DFT results

* Σ11(113) grain boundary in Ir with Si in hole 1 and B in hole 2 and C in hole 3, in a 2-fold cell: r2SCAN excess volume 1.47 Å, specific resistance 1.237 fΩ m²